DFT results

According to r²SCAN, a (311)-oriented surface of L12 Ag3In (slab thickness = 5.0 Å) has a mean distance to the nearest neighbour of 2.816 Å, a distance between the film's outermost nuclei of 4.113 Å and a shortest distance between two atoms of 2.778 Å.
At the PET-MAD-S 1.6 (machine-learned potential) level, Ti3AuAl2 [Cmmm] shows a shear modulus (Hill average) of 72.00 GPa, a Young's modulus (Hill average) of 182.2 GPa, a Poisson's ratio (Hill average) of 0.265, a longitudinal speed of sound in a polycrystal of 5.748 km/s, a transverse speed of sound in a polycrystal of 3.248 km/s and an elastic Debye temperature of 426.8 K.
According to PBEsol, a (11-20)-oriented surface of MnPtAl [P63/mmc, #194] (slab thickness = 6.4 Å) has a surface energy of 1.88 J/m2.
At the PBEsol level, the (001) surface of InNbO4 [P2/c] (7.7 Å film) shows an ionization potential of 6.60 eV.
According to PBEsol, a neutral Ag-on-Ti antisite (site 1 of 2) in Ti3AgS6 [P-31c] (40-atom cell) has a density of states within about 0.4 eV of the Fermi level of 0.424 states/eV per atom.
At the HSE06 level, ScBi3Se4TeS [Cm] (remark: doubtful: it includes the strain energy of another functional's geometry) shows an energy of mixing from Bi4Se4TeS and Sc4Se4TeS in the C2/m structure of -1.859 meV/atom.
At the PBEsol+DMFT level, a (10-10)-oriented surface of Ni7Cu2 [P-62m, #189] (slab thickness = 5.9 Å) shows a largest lasting moment of a d shell in the paramagnet of 0.540 μB, a largest instantaneous moment of a d shell of 1.032 μB and a mass enhancement of the quasiparticles of 3.120.
According to SevenNet-l3i5 (machine-learned potential), a (001)-oriented surface of Sr4RhPt [C2/c, #15] (slab thickness = 11.1 Å) has a surface energy of 0.30 J/m2.
At the BEEF-vdW level, the (110) surface of Ca3Pd2Ag [P4/mmm] (5.0 Å film) (remark: doubtful: it includes the strain energy of another functional's geometry) shows a surface energy of 0.64 J/m2.
At the r²SCAN+rVV10 level, a 2D form of CdMn2Br6 [C2/m, #12] (2-layer) shows a magnetic moment of 1.11 μB/atom.
At the rev-vdW-DF2 level, HfCl2Br2 [P2/c, #13] shows a formation energy of -1.84 eV/atom.
According to HSE06, the (100) surface of TiPt3 [I4/mmm] (3.9 Å film) has a calculated band gap of 0.00 eV.